According to DFT-LDA, the (001) facet of SnBaF6 (space group Fm-3m) (13.6 Å thick layer) has an electron affinity of 3.87 eV.
At the DFT (r2SCAN) level, S substituting for Se in a sheet of SbSeCl (1 in 10) shows an electron affinity of 4.73 eV.